Simulation summary

Ca3Ga3N5 (space group P-1), (21-2) surface; DFT (LDA); surface energy σ: 1.23 J m-2
tetragonal Pr2PbO (space group P4/nmm); vdW-DF-cx (remark: 4f levels left out); calculated bandgap energy: 0.00 eV
(110) zinc-blende BeSe surface (space group F-43m), atoms: as cut; r²SCAN+rVV10; ionization potential (semilocal DFT): 5.51 eV; electron affinity χ from a semilocal functional: 2.44 eV
monoclinic ZrVO4 (space group P2/c); r²SCAN+U; theoretical density: 5.48 g/cc; energy above the convex hull of competing phases: 5 meV/atom
rhombohedral Pb31GeSe32 (space group R3m); r²SCAN+rVV10; heat of formation: -0.65 eV per atom
YHf2N3 (space group P63/mmc), (10-14) surface; DFT-r2SCAN; work function φ: 3.29 eV
monoclinic Sc3Bi2Te (space group C2/m); DFT-r2SCAN; total magnetic moment per atom: 0.00 μB/atom
BaSrO2 (space group R-3m); DFT-r2SCAN; cell volume per atom: 19.1 Å³ per atom